Computed values

Q: What does r²SCAN give for K₂Cu₃Ge₅O₁₄ (P1̄, triclinic)?
A: The effective mass of electrons is 9.00 m0.

Task: estimate the r2SCAN+rVV10 result for KRhH₂F₈ (P1̄, triclinic).
Answer: cell volume per atom 13 Å³/atom